Calculated properties

At the DFT-r2SCAN level, Cu on Si's site in Pd2Si [P-62m] (the lowest of the inequivalent sites) shows a partial charge on copper from Bader analysis of 0.14 e, an atomic magnetic moment of copper of 0 μB, a relaxation volume of 3.2 Å³, a shortest copper-palladium distance of 2.51 Å and a shortest copper-silicon distance of 2.51 Å.
At the r2SCAN on r2SCAN+rVV10 geometries level, a surface Cu atom (bonded to 9 Cu, and to O of the adsorbate; 0.1 Å above the adsorbate-free surface's top heavy atom) beside intact adsorbed Co(CO)3(NO) on uncovered (111) face of copper (coverage 1.14 per nm²) shows a ground-state Bader charge of Cu of 0.20 e and an atoms-in-molecules (AIM) charge on Cu with the core vacancy present and its charge counted of 0.69 e.
At the DFT-r2SCAN level, Zn on Cu's site next to a vacancy of Cu in Cu2O [Pn-3m] (charge 0, atom: Cu with 2 O at 1.85 to 1.86 Å, 2.7 Å from the defect) shows a ground-state Bader charge of Cu of 0.53 e and a change in Cu Bader charge relative to the perfect crystal of -0.02 e.
At the DFT-r2SCAN level, the copper–lutetium complex (Cuᵢ–Lu(Hf)) in baddeleyite-type HfO₂ (charge +2, atom: Cu with 4 O at 1.82 to 1.84 Å and 2 Hf at 2.57 to 2.58 Å, part of the defect) shows a ground-state Bader charge of Cu of 1.13 e.